Computed values

Task: estimate the PBEsol with a finer k-mesh on r²SCAN+rVV10 geometries result for an orthorhombic (Pca2_1) HfO<sub>2</sub>(001) ferroelectric capacitor with Mo(110) electrodes at zero bias (8 cation planes thick, bcc Mo strained to fit the film, abrupt single-domain model, polarization counted from cubic fluorite, with 1/2 O added and 1/2 H added for each outermost cation at its top interface, polarized toward the top interface) (remark: the same calculation in HSE06 missed its lab check).
Answer: electron Schottky barrier height with polarization pointing away from the interface 1.59 eV, Schottky barrier for electrons Φ<sub>Bn</sub> (P toward the contact) 1.48 eV, hole injection barrier at the electrode from which the polarization points away 2.78 eV and Schottky barrier for holes Φ<sub>Bp</sub> (P toward the contact) 2.89 eV